Simulation summary

tetragonal K₃IO₅ (P4/nmm, tetragonal)
functional: r2SCAN
average Bader volume per K atom: 19.6 Å3
average Bader volume per I atom: 11.1 Å3
average Bader volume per O atom: 17.6 Å3

hexagonal Hf₆PdGe₂ (P6̄2m, hexagonal)
functional: r2SCAN
average Bader volume per Hf atom: 17.3 Å3
average Bader volume per Pd atom: 23.8 Å3
average Bader volume per Ge atom: 24.3 Å3